Computed values

CuMnO$_6$Te (space group #7) was studied in r2SCAN+U, where its rigidity modulus equals 86 GPa and its tensile modulus equals 224 GPa.

Ni$_7$Zr$_2$ (space group #12) was studied in r²SCAN, where its rigidity modulus equals 81 GPa and its tensile modulus equals 213 GPa.